When B trapped at a vacancy of Co in CoSi [P213] is calculated with r2SCAN+rVV10 on rescaled r2SCAN geometries (remark: not checked against measurements), the log10 of the vacancies per host atom needed to trap half of the B (100 °C) is -8.1, the log10 of the vacancies per host atom needed to trap half of the B (400 °C) is -5.1 and the log10 of the vacancies per host atom needed to trap half of the B (800 °C) is -3.7.